{"compound": "trigonal Au₂GeSe₃", "space_group": "#157", "method": "PET-MAD-S 1.6 (machine-learned potential)", "enthalpy of formation [eV/atom]": 0.03}
{"compound": "V", "space_group": "Im-3m", "experiment": "band gap = 0 eV (a metal, no gap)", "method": "HSE06", "calculated band-gap energy [eV]": 0.00}
{"compound": "monoclinic PbSn₄HgSe₆ (lead tin mercury selenide)", "space_group": "#10", "system": "(010) in-plane biaxial strain of +3%, no out-of-plane cell relaxation", "method": "PBEsol", "calculated band-gap energy [eV]": 0.00}
{"compound": "monoclinic ordered K₀.₂₅Li₀.₇₅HSe", "space_group": "#3", "method": "PBEsol", "harmonic average of the effective mass of holes over crystal directions [mₑ]": 0.987}